Simulation summary

With DFT-PBEsol, we obtain for HfPdNi2Si4 [Pm] a cell volume per atom of 14 Å3/atom.
With PET-OMAD-S (machine-learned potential), we obtain for In₂Ga₅PAs₆ [#160] a single-crystal elastic constant C44 of 27.79 GPa, a ν (Hill average) of 0.277, an empirically predicted hardness HV of 4.816 GPa, a longitudinal sound velocity vl (polycrystalline) of 4.433 km s⁻¹, an aggregate shear-wave velocity VS of 2.463 km s⁻¹ and a Debye temperature from elastic constants of 283.6 K.
With DFT (LDA), we obtain for SnClF₃ [#63] (at 3 GPa) a direction-averaged hole mass mh (harmonic mean) of 2.704 m_0.
With DFT-PBEsol, we obtain for Hf3Sn [Cmcm] a cell volume per atom of 21 Å3/atom.